Calculated properties

Formula  Symmetry  Case  Functional  Volume per atom [Å^3/atom]
Au3 Ca1 Ni2  P6/mmm  -  DFT (PBEsol)  17.4
Mg2 Mn1 Se3  Imm2  external pressure of 1 GPa  PET-OMat-S (machine-learned potential)  25.9